Calculated properties

formula & symmetry & theory & formation energy per atom [eV atom⁻¹] \\
\hline
SrFe6Sb & P-1 & r2SCAN meta-GGA & -0.23 \\
Ca$_5$P$_3$ (calcium phosphide) & Pnma, #62 & r²SCAN+rVV10 & -1.27 \\
Pt2GaB2 & Pmmn & r2SCAN meta-GGA & -0.10 \\
SiTeSe & P2$_1$/c, #14 & r²SCAN+rVV10 & -0.29 \\
SnZn$_2$Sb$_2$Te & P3m1, #156 & r²SCAN+rVV10 & -0.19 \\
intermetallic YNiSn$_3$ & Pbcm, #57 & r2SCAN meta-GGA & -0.43 \\
NaUTaO$_6$ (sodium uranium tantalum oxide) & Pnma, #62 & r²SCANh & -3.00 \\
AlSi3 & Pmma & r2SCAN meta-GGA & 0.05 \\
GeS4 & P1 & r²SCAN+rVV10 & -0.22 \\
NiScSe (nickel scandium selenide) & P-3m1, #164 & r²SCAN+rVV10 & -0.94 \\
Rh$_2$PdSi$_3$ (rhodium palladium silicide) & P2$_1$2$_1$2$_1$, #19 & r2SCAN meta-GGA & -0.77 \\
Y$_2$CoTi$_2$N$_5$ (yttrium cobalt titanium nitride) & Immm, #71 & r2SCAN meta-GGA & -1.50 \\
CuMn$_2$F$_6$ (copper manganese fluoride) & C2/m, #12 & r²SCAN+U & -2.53 \\
Cu5In2Ga3S10 & I-4 & r2SCAN meta-GGA & -0.68 \\
ScGa$_5$As (scandium gallium arsenide) & P4/nmm, #129 & r2SCAN meta-GGA & -0.29 \\
LaCu3Sb2 & P6/mmm & r²SCAN+rVV10 & -0.19 \\
CuMnVSe$_4$ (copper manganese vanadium selenide) & P4$_1$22, #91 & r²SCAN+rVV10 & -0.73 \\
intermetallic ScRu$_3$Au & Pc, #7 & r2SCAN meta-GGA & -0.33 \\
Th$_2$HfTaSb$_2$ (thorium hafnium tantalum antimonide) & Immm, #71 & r2SCAN meta-GGA & -0.58 \\
intermetallic Cs$_2$HgSn & Cmcm, #63 & HSEsol & -0.30 \\
Ba$_2$WP$_3$ (barium tungsten phosphide) & P-1, #2 & r2SCAN meta-GGA & -1.03 \\
Sn$_2$NbTe$_6$ (tin niobium telluride) & Pm, #6 & r²SCAN+rVV10 & -0.30 \\
intermetallic Mn$_2$TiSn & Fm-3m, #225 & r2SCAN meta-GGA & -0.23 \\
fcc zirconium & - & r2SCAN meta-GGA & 0.07 \\
silver trifluoride & P6$_1$22, #178 & r2SCAN meta-GGA & -1.17 \\
TaMoO & P63/mmc & r2SCAN meta-GGA & -1.20 \\
CuGa2Si2 & Cmcm & r2SCAN meta-GGA & 0.01 \\
Mn$_2$Y$_2$O$_3$S$_2$ & I-4m2, #119 & r2SCAN meta-GGA & -2.56 \\
InGe$_3$N$_3$ & P-3, #147 & r2SCAN meta-GGA & 0.05 \\
RbKAgO$_4$N & P-1, #2 & r2SCAN meta-GGA & -0.94 \\
Zn4Sn5Sb6Te & F-43m & r²SCAN+rVV10 & -0.12 \\
ordered In$_{0.5}$Al$_{0.5}$BO$_3$ & R-3, #148 & r2SCAN meta-GGA & -2.63 \\